First-principles data

A Ru atom (in O4Ru; bonded to 4 O) of reacted RuO4 (inserted into a surface bond) on Cl-terminated Ge(100)-(2×1) (one Cl per dimer atom) (coverage 0.78 per nm²) was studied in r2SCAN on r2SCAN+rVV10 geometries (remark: other products may be lower; less sure, as electrons probably drifted into a level that the hole pulls down), where its Ru Bader charge (core-hole state, incl. hole charge) equals 1.19 e and its Bader electrons gained by the adsorbate upon core-hole creation (overestimates the charge transfer) equals 0.78.